DFT results

a-Ru₄₈W₁₂N₄₀, melt-quench model by PBEsol (remark: a learned potential made the glass) → typical distance from W to the nearest W 3.30 Å, typical distance from W to the nearest N 1.97 Å, typical distance from W to the nearest Ru 2.65 Å, typical distance from N to the nearest N 2.63 Å, typical distance from N to the nearest Ru 1.98 Å, typical distance from Ru to the nearest Ru 2.58 Å